{"compound": "C5H12Br3Cu2N", "space_group": "P-1", "method": "r²SCAN + SOC", "spin splitting of the valence band [meV]": 0.00, "k-linear spin-splitting coefficient of the valence band [eV Å]": 0.00, "conduction-band spin splitting Δc [meV]": 0.00, "linear spin-splitting coefficient of the conduction band [eV Å]": 0.00}
{"compound": "La3Zn2Sb3O14", "space_group": "R-3m", "method": "r²SCAN shifted to the HSE06 gap", "refractive index at 589 nm (E ⊥ c)": 1.99, "c-axis refractive index at 589 nm": 2.01}
{"compound": "YCu2ScO2Se2", "space_group": "P4mm", "method": "r²SCAN + SOC", "spin splitting of the valence band [meV]": 0.00, "conduction-band spin splitting Δc [meV]": 0.00}
{"compound": "Ca2La2Co", "space_group": "P4/mmm", "method": "DFT (r2SCAN)", "electric field gradient (EFG) Vzz at lanthanum nuclei [×10²¹ V/m²]": -6.57, "La quadrupolar asymmetry parameter ηQ": 0.86, "magnitude of e²qQ/h at the La site [MHz]": 32.7, "highest pure quadrupole resonance frequency of lanthanum [MHz]": 6.45, "electric field gradient (EFG) Vzz at cobalt nuclei [×10²¹ V/m²]": -8.95, "Co quadrupolar asymmetry parameter ηQ": 0.00}
{"compound": "YInBr6", "space_group": "C2", "method": "r²SCAN+rVV10", "me* [m0]": 0.96}
{"compound": "La4CoAu3", "space_group": "P4/mmm", "method": "DFT (r2SCAN)", "PDOS(EF) of lanthanum 5d orbitals per eV per atom of La": 0.98, "PDOS(EF) of lanthanum 4f orbitals per eV per atom of La": 0.13, "PDOS(EF) of cobalt 3d orbitals per eV per atom of Co": 0.38, "PDOS(EF) of gold 5d orbitals per eV per atom of Au": 0.10}
{"compound": "MgAgIn", "space_group": "P-62m", "method": "DFT (r2SCAN)", "ε2^inter(3 eV)": 7.1, "ε2^inter(5 eV)": 1.9}
{"compound": "RbHgBrCl2", "space_group": "Cmcm", "method": "r²SCAN+rVV10", "per-atom electron population of the occupied Rb(4p) states": 6.0, "centroid of the occupied Rb 4p PDOS (E_VBM = 0) [eV]": -9.17, "per-atom electron population of the occupied Hg(5d) states": 9.9, "centroid of the occupied Hg 5d PDOS (E_VBM = 0) [eV]": -5.63, "per-atom electron population of the occupied Br(4p) states": 5.7, "centroid of the occupied Br 4p PDOS (E_VBM = 0) [eV]": -0.93}
{"compound": "RbTl2UCl8", "space_group": "P2/m", "method": "r²SCAN+rVV10", "U-site μ_spin magnitude (incl. SOC) [Bohr magnetons]": 1.00, "total spin moment M_spin with spin–orbit coupling (SOC) [μB per formula unit]": 0.93}
{"compound": "SrCPH6I3", "space_group": "Pm", "method": "hybrid DFT (HSE06)", "calculated E_gap [eV]": 4.66}
{"compound": "AuGaS2", "space_group": "I-42d", "method": "DFT (r2SCAN)", "electron DOS effective mass [m0]": 0.091, "CB effective density of states at 300 K [cm^-3]": 6.9e+17, "spacing of the two lowest CBs [eV]": 2.29, "mh* [m0]": 0.59, "DOS effective mass m*_DOS (holes) [m0]": 0.78, "Nv at 300 K [cm^-3]": 1.7e+19}
{"compound": "Cu2IrIn", "space_group": "P4/mmm", "method": "DFT (r2SCAN)", "real part of the dielectric function at 633 nm": -3.9, "dielectric loss factor ε″ at 633 nm wavelength": 16}
{"compound": "MgRh2In", "space_group": "P4/mmm", "method": "DFT (r2SCAN)", "elastic stiffness constant C11 [GPa]": 268, "elastic stiffness constant C12 [GPa]": 77.8, "elastic stiffness constant C13 [GPa]": 114, "elastic stiffness constant C33 [GPa]": 238, "elastic stiffness constant C44 [GPa]": 95.4, "elastic stiffness constant C66 [GPa]": 60.2}
{"compound": "Cd2PAt", "space_group": "I-42d", "method": "r²SCAN+rVV10", "E_hull [meV atom⁻¹]": 3, "density [g/cm³]": 5.93, "DFT+SOC formation energy [eV atom⁻¹]": -0.234}
{"compound": "Ca4Pd2Au5", "space_group": "P2/m", "method": "DFT (r2SCAN)", "density of states at the Fermi energy including spin-orbit interaction [per eV per atom]": 0.29}
{"compound": "BaRh5Sb2", "space_group": "Immm", "method": "DFT (r2SCAN)", "R at λ = 450 nm [%]": 53, "R at λ = 550 nm [%]": 60, "R at λ = 633 nm [%]": 61, "R at λ = 650 nm [%]": 61}